Computed values

Ge1 O8 Si1 Sn2 (Imm2, no. 44), V_O^{×} defect (site 1 of 4), 36-atom host supercell, chemical potentials taken from the elemental phases by r2SCAN+D3(BJ)-ATM (remark: doubtful: it includes the strain energy of another functional's geometry) -> formation energy E_f 4.31 eV
U4Re7Si6 (Im-3m), neutral U vacancy, 34-atom cell, from the pure elements by hybrid DFT (HSE06) (remark: doubtful: it includes the strain energy of another functional's geometry) -> formation energy E_f 4.65 eV
C4 Nb1 Ta2 V1 (R3m, no. 160), Vac_Nb^{×} defect, 32-atom host supercell, chemical potentials taken from the elemental phases by r2SCAN+SOC (remark: doubtful: it includes the strain energy of another functional's geometry) -> formation energy E_f 4.42 eV
Hf3 Ni1 Sb2 Zr3 (P31m, no. 157), V_Sb^{×} defect, 27-atom host supercell, chemical potentials taken from the elemental phases by SOGGA (remark: doubtful: it includes the strain energy of another functional's geometry) -> formation energy E_f 4.88 eV
C1 Cr1 N3 W3 (P3m1, no. 156), H_i^{×} defect, 32-atom host supercell, chemical potentials taken from the elemental phases by r2SCAN+rVV10 -> formation energy E_f 1.04 eV
Br2 Cl1 Sc2 (C2/m, no. 12), V_Br^{×} defect (3-fold site), 30-atom host supercell, chemical potentials taken from the elemental phases by PET-OMat-S+D3(BJ) (machine-learned potential) -> formation energy E_f 4.00 eV
TiMoSi (Pnma), neutral N interstitial, 24-atom cell, from the pure elements by MS-B86bl (remark: doubtful: it includes the strain energy of another functional's geometry) -> formation energy E_f 0.39 eV
Cu6 In1 Zn6 (C2/m, no. 12), In_Cu^{×} defect (site 2 of 2), 26-atom host supercell, chemical potentials taken from the elemental phases by DFT (LDA) (remark: doubtful: it includes the strain energy of another functional's geometry) -> formation energy E_f 1.13 eV
Hf1 Ni4 Pt1 (F-43m, no. 216), Hf_Ni^{×} defect, 24-atom host supercell, chemical potentials taken from the elemental phases by DFT (LDA) (remark: doubtful: it includes the strain energy of another functional's geometry) -> formation energy E_f -0.35 eV
Mg2Ga (R32), neutral Mg vacancy (next to 6 Ga and 6 Mg), 24-atom cell, Ga-rich by r2SCAN+D3(BJ)-ATM (remark: doubtful: it includes the strain energy of another functional's geometry) -> formation energy E_f 0.33 eV
Fe1 Pt1 Sb2 Zr2 (I-42d, no. 122), V_Pt^{×} defect, 24-atom host supercell, chemical potentials taken from the elemental phases by DFT (r2SCAN) -> formation energy E_f 2.57 eV
Mo1 S8 Sn1 Zr2 (C2/m, no. 12), Zr_i^{×} defect, 24-atom host supercell, chemical potentials taken from the elemental phases by BLYP -> formation energy E_f -3.03 eV
Mg1 O3 Sn2 (Pmmn, no. 59), Mg_Sn^{×} defect, 24-atom host supercell, chemical potentials taken from the elemental phases by r2SCAN+D3(BJ) -> formation energy E_f -2.11 eV
In3GaSe4 (P1), neutral In-on-Ga antisite (site 1 of 2), 32-atom cell, from the pure elements by DFT (LDA) (remark: doubtful: it includes the strain energy of another functional's geometry) -> formation energy E_f -0.03 eV
As2 Nb5 Si1 (C2/c, no. 15), As_Si^{×} defect, 32-atom host supercell, chemical potentials taken from the elemental phases by hybrid DFT (HSE06) (remark: doubtful: it includes the strain energy of another functional's geometry) -> formation energy E_f 0.79 eV
Ti2CdC MAX phase, O_i^{×} defect, 32-atom host supercell, chemical potentials taken from the elemental phases by DFT (PBEsol) -> formation energy E_f -3.41 eV